Task: estimate the r2SCAN+rVV10 result for the band of the Si-O stretch of O bonded to C and Si (mixed with the O-C stretch of CH3 bonded to O; motion of the slab's own bonds; 8 modes per cell) on low-cristobalite SiO2(101) (OCH3 coverage: 4.9 nm⁻²) (1.6 nm² supercell) (remark: such values missed their lab check in r2SCAN+rVV10; less sure, as it couples to atoms that were held).
Answer: intensity-weighted harmonic frequency ΣI_iω_i/ΣI_i 834 1/cm and harmonic wavenumber ν̃ of the deuterated analogue (D instead of H) 798 1/cm

Q: What does r2SCAN give for Cu_Si at the C core of the 90° Shockley partial dislocation in silicon carbide (SiC) (F-43m) (Burgers vector 1/6⟨112⟩, line along ⟨110⟩, glide plane (111), core structure: glide set, with the double-period reconstruction, one defect per 12.3 Å of line)?
A: The shortest interatomic distance from Cu in the bulk crystal (charge state 0) is 2.00 angstrom, the q_Löwdin(Cu), bulk, defect charge 0 is 1.11 e, the Hirshfeld magnetic moment of Cu in the bulk in charge state 0 is 0.74 μB and the relaxation volume in the bulk, charge state 0 is 3.1 Å^3.

Q: What does r2SCAN+rVV10//rev-vdW-DF2 give for CH3CH2OH on CH2CHCH2-precovered Ir(111) (2.9 CH2CHCH2/nm²) (1.03 nm² surface supercell) (remark: the same calculation in rev-vdW-DF2 missed its lab check on clean surfaces; it binds differently on the clean surface)?
A: The adsorption energy relative to that on the clean surface (positive = destabilized) is 0.34 eV.

Task: estimate the LAK on r2SCAN geometries result for an O atom (bonded to 3 In and 1 Zn; 3.62 Å from the defect) at an O vacancy holding one H (charge +1; as H on metal; the missing O was bonded to 1 In and 2 Zn; nearest metals Zn at 1.9 Å, In at 1.9 Å, Zn at 2.4 Å, In at 3.4 Å and In at 3.5 Å) in amorphous InZnO_x (In/Zn = 2/1) (remark: such values missed their lab check; a learned potential made the glass; the sign means little, as η is near 1).
Answer: NQCC C_Q for ¹⁷O -0.96 MHz

Q: What does HSE06 give for Sb_Ge-C_Ge in germanium (Ge) (at the measured lattice, charge +1, C3v symmetry, local vibrational mode: the 2nd highest of 2)?
A: The harmonic vibrational frequency (64-site supercell, single k-point) is 493 1/cm.

Task: estimate the LAK on r2SCAN geometries result for an In atom (bonded to 5 O at 2.06 to 2.26 Å) in amorphous In2O3 (defect-free, quenched sample 5) (remark: such values missed their lab check, which had only other elements; a learned potential made the glass).
Answer: quadrupole coupling constant C_Q of ¹¹⁵In 124 MHz

Q: What does HSE06 ΔSCF give for an O atom (bonded to 1 Zn at 1.99 Å and 2 Hf at 1.99 to 2.14 Å; at the interface) in a stack of non-crystalline HfO2 layer over a non-crystalline InGa3Zn2O8 underlayer (remark: atoms' shifts narrowly missed their lab check; one small model of the interface)?
A: The core-level O 1s binding-energy shift (relative to the mean line inside the atom's own layer) is -0.85 eV.

Task: estimate the RPBE result for grain-boundary diffusion of Hf along the (10-11)[1-210] symmetric tilt boundary of hcp Ru (remark: the same calculation in r2SCAN missed its lab check).
Answer: E_seg relative to the most stable bulk Ru site (negative = bound) -0.50 eV

Task: estimate the RPBE on r2SCAN geometries result for Y diffusion via vacancies in Ti2AlN (P6_3/mmc) (substitutional on the Al site, paired with V_Al) (remark: the same calculation in r2SCAN missed its lab check; an upper bound; diffusion in real samples may be far faster).
Answer: Ea for diffusion, equilibrium cv, vs. bulk Al 3.31 eV

Q: What does HSE06 give for Ga on Al's site next to Hf on Al's site in theta-Al2O3 (C2/m) (in its lowest form at each charge) (remark: its two charges lie on unlike sites or axes; it may have changed its form; not checked against measurements)?
A: The ε(+1/-1) − E_VBM at +2% biaxial (001) strain is 5.371 eV.

Q: What does r2SCAN give for an N DB with two Ga back bonds and one Al back bond near the SiO2/Al0.25Ga0.75N interfaces on the polar faces (0.8 Å into the Al0.25Ga0.75N from interface 2, the N face, (000-1), of Al0.25Ga0.75N against SiO2, total charge 0, reaction: N-H → bare N + H on a nearby anion) (remark: one path at one site in one model; not checked against measurements)?
A: The forward barrier height is 1.37 eV, the reverse activation energy is 0.16 eV and the ΔE = E_final − E_initial is 1.21 eV.

Task: estimate the r2SCAN result for an O atom (neighbours Ga at 2.00 Å (which has 4 O), Ga at 2.07 Å (5 O), Zn at 2.14 Å (4 O), In at 2.16 Å (5 O); 2.42 Å from the defect) at an O vacancy holding one H (charge +1; as H on metal; the missing O was bonded to 3 In and 1 Ga; nearest metals Ga at 1.9 Å, In at 2.2 Å, In at 2.3 Å, In at 2.7 Å and Zn at 3.0 Å) in a-InGaZnO (In:Ga:Zn = 3:1:2) (remark: not checked against measurements; a learned potential made the glass; without the cell's charged background, about 0.2 eV higher per unit of positive charge; with the core hole its sign may differ).
Answer: initial-state O 1s core-level binding energy shift relative to the O average in the defect-free film 0.24 eV and change in the atom's initial-state O 1s binding energy on introducing the defect 0.36 eV

Task: estimate the transition-state theory on r2SCAN+rVV10 result for the reaction H2S(g) → SH* + H* (dissociative adsorption; SH goes to the Al atom and H to the Sb atom) at two bonded surface atoms (bare Al and bare Sb) on clean (110) surface of AlSb (surface cell area 1.61 nm²) (remark: this method missed its lab check on barriers).
Answer: log10 r (r in s⁻¹ per free site), from the gas phase at 1 Torr and 400 °C 3.4, log10 r (r in s⁻¹ per free site), from the gas phase at 1 Torr and 550 °C 3.3, log10 r (r in s⁻¹ per free site), from the gas phase at 1 Torr and 700 °C 3.2, base-10 logarithm of the rate constant (s⁻¹) at 400 °C, with the adsorbed state as the initial state 7.2, base-10 logarithm of the rate constant (s⁻¹) at 550 °C, with the adsorbed state as the initial state 8.3 and base-10 logarithm of the rate constant (s⁻¹) at 700 °C, with the adsorbed state as the initial state 9.1

Task: estimate the LAK on r2SCAN geometries result for a Ga atom (bonded to 5 O at 1.85 to 2.17 Å) in a-InGaZnO (In:Ga:Zn = 1:4:1) (defect-free, melt-quenched sample 6) (remark: such values missed their lab check; a learned potential made the glass).
Answer: ⁷¹Ga quadrupole coupling constant (C_Q) -30.8 MHz

Q: What does LDA give for o-ZrO2 (Pca2₁, polar) (biaxial strain +3% in the (011) film plane, domain-wall-free switching along the path that swaps polar and spacer layers) (remark: the same calculation in r2SCAN+rVV10 missed its lab check; real films switch at far lower fields)?
A: The homogeneous-switching coercive field from the path's steepest slope, forward is 9.7 MV/cm and the intrinsic coercive field from the maximum slope of the switching path, backward is 9.8 MV/cm.

Q: What does ωB97M-V//ωB97X-D3(BJ) give for gaseous Hf(NMe2)2(NSi2H6) (name: bis(dimethylamido)(disilylamido)hafnium) (remark: not checked against measurements)?
A: The electron affinity (adiabatic) is 0.59 eV.

Q: What does HSE06-D3(BJ)//r2SCAN+rVV10 give for the ligand transfer F* + BFCl2 → Cl* + BF2Cl, which hands Cl to a top Zn atom (originally bonded to 4 F and 1 O) on fluorinated wurtzite ZnO(10-10), with 11.9 F per nm² (1.34 nm² cell) (remark: r2SCAN+rVV10 missed its lab check on barriers; a barrierless path may exist; the surface is metastable, as it has a lower form)?
A: The ΔE‡ relative to the adsorbed state is 0.06 eV, the transition-state energy relative to the separated reactants is -1.03 eV, the reverse activation barrier relative to the adsorbed products is 1.11 eV and the largest cumulative energy rise from any state to a later one on the reaction and desorption pathway is 0.91 eV.

Task: estimate the PBEsol on HSE06 geometries result for Y_C in carbon (C) (Fd-3m) (charge +2, spin 3/2, about C3v symmetry, nucleus: Y with 12 C at 2.00 to 2.61 Å, part of the defect, 2.0 Å from the atom with the most spin) (remark: the ground state is unsure).
Answer: integrated spin magnetization in the atom's Voronoi volume 0.284 electrons

Q: What does PBEsol give for the band of the twist of BH2 bonded to two Si (one mode per cell) at the reacting site after the step BH3(g) → BH2* + H* (at neighbouring atoms of two dimers in one row (bare Si and bare Si)) on otherwise H-covered Si(001)-2×1 (2.4 nm² cell) (remark: the product may have lower forms)?
A: The harm. freq. is 585 1/cm.

Q: What does r2SCAN give for N on O's site next to a vacancy of Y in cubic Y2O3 (Ia-3) (charge -3, C1 symmetry, local vibrational mode: the only one found about its light atoms) (remark: may lie within the host's longitudinal optical band)?
A: The mode kinetic energy fraction on the defect N is 0.48, the squared amplitude of the normalized mass-weighted eigenvector on an O atom close to the defect is 0.07, the kinetic energy fraction of the mode localized on an Y neighbor at 2.22 Å from the defect N is 0.02 and the angle of the mode eigenvector to a ⟨110⟩ axis at the defect's nitrogen atom is 9 °.

Task: estimate the r2SCAN+rVV10 result for a gain peak (mostly the O-H stretch of weakly hydrogen-bonded OH bonded to Ga) in the infrared difference spectrum (after less before, reacting groups only, field normal to the surface, 20 cm-1 line width) of the step H2O(g) → OH* + H* (at two bonded surface atoms (bare Ga and bare N)) on bare GaN(10-10) (1.3 nm² supercell) (remark: not checked against measurements; the product may have lower forms).
Answer: IR intensity gained per cell (single-line equivalent at equal height) 1.1 km/mol

Task: estimate the r2SCAN+rVV10 result for the band of the antisymmetric Mo-C stretch of C bonded to Mo and O (the lower in wavenumber of 2 such; 2 modes per cell) at the reacting site after the step Mo(CO)6 → Mo(CO)5* + CO on hydroxylated monoclinic HfO2(-111), with 2.3 terminal OH and 2.3 bridging OH per nm² (1.3 nm² cell) (remark: such values missed their lab check in r2SCAN+rVV10; the product may have lower forms).
Answer: intensity-weighted harmonic frequency ΣI_iω_i/ΣI_i 361 1/cm and harmonic wavenumber ν̃ of the deuterated analogue (D instead of H) 360 1/cm

Task: estimate the HSE06 result for V_O with added S near the a-SiO2/a-InGaZnO4 interface (within non-crystalline InGaZnO4, 3.3 Å from interface no. 1) (remark: one site in one model; the passivant doesn't stay bonded at the defect).
Answer: net spin moment, q = +4 0.00 μB, minimum bond length at the S atom (S–O bond), charge state +4 1.603 angstrom and net atomic charge on the S atom from IAO population analysis, charge state +4 0.79 e

Task: estimate the r2SCAN result for a neutral Mo vacancy in Mo3Al (Pm-3n) (rich limits set by the pure elements or spontaneous vacancies, ignoring other compounds) (remark: not checked against measurements).
Answer: formation energy in the Mo-rich limit 3.36 eV and formation energy in the Al-rich limit 3.02 eV